Simulation summary

When electrons as charge carriers in weberite-type Ag2ZnAlF7 is calculated with r²SCAN + spin-orbit coupling, the Seebeck coefficient at 600 K and a carrier concentration of 1e+18 cm⁻³ is -504 uV/K, the Seebeck coefficient at 600 K and a carrier concentration of 1e+19 cm⁻³ is -308 uV/K and the Seebeck coefficient at 600 K and a carrier concentration of 1e+20 cm⁻³ is -131 uV/K.

We ran r2SCAN on CaGeSe2 (Pm) (remark: signs depend on the cell's orientation) and found that its second-order nonlinear coefficient d12 is 509 pm/V, its second-order nonlinear coefficient d33 is -139 pm/V, its second-order nonlinear coefficient d11 is 111 pm/V, its second-order nonlinear coefficient d31 is 7.48 pm/V, its second-order nonlinear coefficient d32 is 5.53 pm/V and its second-order nonlinear coefficient d13 is -2.58 pm/V.

We ran r2SCAN on La3Ga5O12 (Ia-3d) and found that its mean on-site force constant Φ_ii of La is 220 N/m, its mean on-site force constant Φ_ii of Ga is 296 N/m and its mean on-site force constant Φ_ii of O is 195 N/m.

We ran HSE06 + spin-orbit coupling on holes in K2CdP2O7 (C2/c) and found that its Seebeck coefficient at 600 K and a carrier concentration of 1e+18 cm⁻³ is 744 uV/K, its Seebeck coefficient at 600 K and a carrier concentration of 1e+19 cm⁻³ is 546 uV/K, its Seebeck coefficient at 600 K and a carrier concentration of 1e+20 cm⁻³ is 351 uV/K and its Seebeck coefficient at 600 K and a carrier concentration of 1e+21 cm⁻³ is 173 uV/K.

We ran r²SCAN+U on Ba4Mn3TiO12 (R-3m) (at 600 K) and found that its frequency below which phonons contribute 50% of κ_L in 100 nm grains is 70 1/cm and its frequency below which phonons contribute 90% of κ_L in 100 nm grains is 322 1/cm.

We ran r2SCAN on Nd2O2(CN2) (P-3m1) and found that its average phonon frequency of the Nd atoms is 148 1/cm, its average phonon frequency of the C atoms is 846 1/cm, its average phonon frequency of the O atoms is 413 1/cm and its average phonon frequency of the N atoms is 544 1/cm.

We ran r²SCAN+U on V2OF4 (C2/c) (at 600 K) and found that its lattice thermal conductivity along the a axis is 3.9 W/m·K, its lattice thermal conductivity along the b axis is 3.8 W/m·K and its lattice thermal conductivity along [001] is 5.0 W/m·K.

When MgAs2Te4 (R-3m) is calculated with r²SCAN+rVV10, the mean on-site force constant Φ_ii of Mg is 54 N/m, the mean on-site force constant Φ_ii of As is 66 N/m and the mean on-site force constant Φ_ii of Te is 72 N/m.

We ran r2SCAN on CaV2O6 (C2/c) and found that its formation energy from the elements is -2.81 eV/atom. In the lab, CaV2O6 (C2/m) shows a formation enthalpy of -2329.3 kJ/mol, or -2.6824 eV/atom (single crystal, 298 K).

When alpha-cristobalite GaPO4 is calculated with r2SCAN, the k²_max (thickness-shear mode) is 5.0 %, the highest transverse thin-film piezoelectric coefficient e_31,f is 0.33 C/m² and the largest piezoelectric energy harvesting (PEH) figure of merit is 2.5 GPa.

When V3S (I-42m) is calculated with r2SCAN, the maximum phonon energy is 57 meV.

We ran r2SCAN on Ba(OH)Br (Pnma) and found that its average phonon frequency of the Ba atoms is 87 1/cm, its average phonon frequency of the O atoms is 326 1/cm, its average phonon frequency of the H atoms is 1522 1/cm and its average phonon frequency of the Br atoms is 77 1/cm.